[r2SCAN] GaCuIrSr (space group R3m): free-carrier plasma energy without interband screening = 4.60 eV, lowest principal unscreened plasma frequency = 2.51 eV, lowest bulk plasmon energy = 12.36 eV, −ε_1/ε_2 at 633 nm = 0.51, percentage of solar radiation absorbed by an opaque slab = 42 %, luminous transmittance T_lum for a 10 nm thin film = 38 %